Simulation summary

When Cs4SrF6 in R-3c is calculated with r2SCAN+SOC, the energy separation of the spin-split valence bands is 0.00 meV, the α (VB spin splitting) is 0.00 eV Å, the conduction band spin-splitting energy is 0.00 meV and the spin-splitting coefficient α_CB is 0.00 eV Å.
When C10H11BrClNO3 in P21 is calculated with r2SCAN+SOC, the energy separation of the spin-split valence bands is 40 meV, the α (VB spin splitting) is 0.25 eV Å and the conduction band spin-splitting energy is 3 meV.
We ran r2SCAN+SOC on K3LiZn2H8 in P-3m1 and found that its energy separation of the spin-split valence bands is 0.00 meV, its α (VB spin splitting) is 0.00 eV Å, its conduction band spin-splitting energy is 0.00 meV and its spin-splitting coefficient α_CB is 0.00 eV Å.
We ran r2SCAN+SOC on Cs2Sr2BiSb in P4mm and found that its energy separation of the spin-split valence bands is 0.00 meV, its conduction band spin-splitting energy is 0.00 meV and its spin-splitting coefficient α_CB is 0.07 eV Å.
We ran r2SCAN+SOC on indium orthophosphate in I-4 and found that its energy separation of the spin-split valence bands is 3 meV and its conduction band spin-splitting energy is 0.00 meV.
When Na2ZnSi3O8 in P21 is calculated with r2SCAN+SOC, the energy separation of the spin-split valence bands is 0.00 meV and the conduction band spin-splitting energy is 0.00 meV.
We ran r2SCAN+SOC on SrAgScTe3 in Cmcm and found that its energy separation of the spin-split valence bands is 0.00 meV, its α (VB spin splitting) is 0.00 eV Å, its conduction band spin-splitting energy is 0.00 meV and its spin-splitting coefficient α_CB is 0.00 eV Å.
When SrSe in R3m is calculated with r2SCAN+SOC, the energy separation of the spin-split valence bands is 0.00 meV, the α (VB spin splitting) is 0.07 eV Å and the conduction band spin-splitting energy is 0.00 meV.
We ran r2SCAN+SOC on C14H8Cl2N4 in P21/c and found that its energy separation of the spin-split valence bands is 0.00 meV, its α (VB spin splitting) is 0.00 eV Å, its conduction band spin-splitting energy is 0.00 meV and its spin-splitting coefficient α_CB is 0.00 eV Å.
When Li2V2O5F2 in Cc is calculated with r2SCAN+SOC, the energy separation of the spin-split valence bands is 6 meV and the conduction band spin-splitting energy is 14 meV.
We ran r2SCAN+SOC on rubidium tetrachloroaurate(III) in C2/c and found that its energy separation of the spin-split valence bands is 0.00 meV, its α (VB spin splitting) is 0.00 eV Å, its conduction band spin-splitting energy is 0.00 meV and its spin-splitting coefficient α_CB is 0.00 eV Å.
We ran r2SCAN+SOC on (H3O)HSO4 in P21/c and found that its energy separation of the spin-split valence bands is 0.00 meV, its α (VB spin splitting) is 0.00 eV Å, its conduction band spin-splitting energy is 0.00 meV and its spin-splitting coefficient α_CB is 0.00 eV Å.
When FrK2As in Fm-3m is calculated with r2SCAN+SOC, the energy separation of the spin-split valence bands is 0.00 meV, the α (VB spin splitting) is 0.00 eV Å, the conduction band spin-splitting energy is 0.00 meV and the spin-splitting coefficient α_CB is 0.00 eV Å.
When SrCa2BN3 in P4/mmm is calculated with r2SCAN+SOC, the energy separation of the spin-split valence bands is 0.00 meV, the α (VB spin splitting) is 0.00 eV Å, the conduction band spin-splitting energy is 0.00 meV and the spin-splitting coefficient α_CB is 0.00 eV Å.
We ran r2SCAN+SOC on TlAgB2Br8 in R-3 and found that its energy separation of the spin-split valence bands is 0.00 meV, its α (VB spin splitting) is 0.00 eV Å, its conduction band spin-splitting energy is 0.00 meV and its spin-splitting coefficient α_CB is 0.00 eV Å.
We ran r2SCAN+SOC on Zr3Pt3Sb4 in I-43d and found that its energy separation of the spin-split valence bands is 80 meV and its conduction band spin-splitting energy is 3 meV.